DFT results

Crystal, Case, Theory, Shortest carbon–oxygen distance [Å]
gaseous C(OH)2⁻, "doublet, in loosely held pieces, anion of: dihydroxocarbon", ωB97X-D3(BJ), 1.232